1. Si(110) surface with its remaining dangling bonds terminated by H, reaction SiH2CH3* → SiH* + CH4(g) (elimination from an adsorbed fragment; the group's CH3 leaves with one of its own H atoms) at two bonded surface atoms (Si-SiH2CH3 and Si-H), periodic surface cell, 1.25 nm²: ωB97M-V//r²SCAN+rVV10 (remark: not checked against measurements) ΔE‡ (from the start of the path) 2.94 eV, reverse activation barrier measured from the adsorbed final state 1.10 eV